crystal, space group, method, remark, bulk modulus [GPa]
trigonal PtNi2Cu3, P3m1, PBEsol, -, 206
monoclinic Mg3Au2In4, C2/m, MACE-MPA-0 (machine-learned potential), doubtful: it relaxed to a cell whose proportions differ from the given one's by over 8%, 42